First-principles data

Compound	Space group	Case	Functional	Remark	Result
sphalerite-structure Ga0.75Sc0.25N:Gd (12.5 at.% of cations)	-	stress-free, one quasi-random Ga30Sc12Gd6N48 cell	r2SCAN+rVV10	-	average Bader charge of Ga 1.61 e; average Bader charge of Sc 1.87 e; average Bader charge of Gd 1.86 e; average Bader charge of N -1.71 e
tetragonal Zr2Si	I4/mcm	Zr vacancy (VZr)	r²SCAN	not checked against measurements; uses lower magnetic states in which it wasn't relaxed	migration volume in the basal plane 2.2 Å³; effective attempt frequency from the Vineyard formula, within the basal plane 12 THz; magnitude of the imaginary frequency at the saddle point for basal-plane migration 3.3 THz
baddeleyite-type HfO2	-	Zr–vacancy defect pair (ZrHf–VO), on the O site with 4 Hf neighbours at a mean 2.20 Å, net spin 1 μB at charge -1 and 0 μB at charge -2	DD-r2SCAN	the spin is unsure; such barriers missed their lab check, and real ones can be far lower	classical thermal barrier for electron capture from the 1D configuration-coordinate model, starting charge state -1 0.02 eV; Marcus barrier for electron capture in charge state -1 0.02 eV
a-InGaZnO4	-	In atom (neighbours O at 2.07, 2.10, 2.30, 2.34 and 2.61 Å; nearest metal Ga at 3.04 Å; 2.12 Å from the defect) with the most spin in its sphere at an O vacancy holding two H (charge +1; as H2; the missing O was bonded to 2 In and 1 Ga; nearest metals In at 2.1 Å, Ga at 2.3 Å, In at 3.0 Å, Ga at 3.7 Å and Ga at 3.8 Å)	LAK on r2SCAN geometries	a learned potential made the glass; it may ionize in a larger cell; this form is never the stable one in HSE06	s-orbital spin population in the atom's PAW sphere 0.207 electrons; p spin population ρp inside the atom's PAW sphere 0.090 electrons; spin-up minus spin-down d occupation in the atom's PAW sphere -0.008 electrons